DFT results

compound & symmetry & functional & formation energy from the elements [eV per atom] \\
\hline
AlLi$_{3}$Se$_{3}$ & Pm & r²SCAN & -1.30 \\